crystal & symmetry & system & functional & energy of adsorption of CO from the Heyd–Scuseria–Ernzerhof (HSE06) functional [eV] \\
\hline
RbCd4As3 & R-3m & (10-14) surface & the study of adsorption in HSE06 (starting from r2SCAN's structures) & -0.06 \\
CaHf2Ir3 & P4/mmm & (001) surface & the study of adsorption in HSE06 (starting from r2SCAN's structures) & -1.127 \\